Calculated properties

HSE06-D3(BJ)//r2SCAN+rVV10 run on methylated amorphous SiO2 (a model of SiOCH), with 2.8 Si-CH3 and 1.4 OH per nm², carrying the product of O-H* + Ru(tmm)(CO)3 → O-Ru(CO)3(tmm·H)*, reaction Ru(CO)3(tmm·H)* + H2 → RuH(CO)3* + tmm·H2, 1.45 nm² surface unit cell (remark: not checked against measurements; one patch of a glass that a learned potential made; the precursor's own reaction is doubtful; the slab may have a lower form) finished: activation barrier (from the adsorbed state) = 1.17 eV, transition-state energy (relative to the separated reactants) = 1.08 eV, reaction energy (from the separated reactants to the adsorbed products) = -0.79 eV, reaction energy (from the separated reactants to the separated products) = 0.58 eV, reaction energy (from the separated reactants to the separated products, with the surface annealed) = 0.42 eV, desorption energy of the gaseous product = 1.38 eV
rev-vdW-DF2//r2SCAN+rVV10 run on Si(100)-(2×1) slab fully F-capped at the dimers, one F per dimer atom, etch step (*O)2(*SiF)SiF + F(g) → (*O)(*SiF)SiF2 + *O• (F• breaking the Si-O back bond, from the Si side; O inserted in two of its back bonds), surface unit cell of 1.18 nm² (remark: r2SCAN+rVV10 missed its lab check on barriers; a barrierless path may exist; its electronic state is in doubt; semilocal DFT tends to lower or remove radicals' barriers; the saddle covers only a later part of the step) finished: activation barrier (from the start of the path) = 0.09 eV, transition-state energy (relative to the separated reactants) = -3.37 eV, overall barrier (largest rise from any state to a later one) = 0.09 eV
RPBE//r2SCAN+rVV10 run on otherwise hydrogen-covered silicon (001)-(2×1) surface, reaction SiH2Cl2(g) → SiH2Cl* + Cl* (dissociative adsorption; SiH2Cl goes to the Si atom and Cl to the Ge atom) at neighbouring atoms of two dimers in one row (bare Si and bare Ge), surface cell area 2.36 nm² (remark: r2SCAN+rVV10 missed its lab check on barriers) finished: activation barrier (from the adsorbed state) = 0.12 eV, transition-state energy (relative to the separated reactants) = 0.36 eV, reverse barrier = 1.64 eV, overall barrier (largest rise from any state to a later one) = 0.36 eV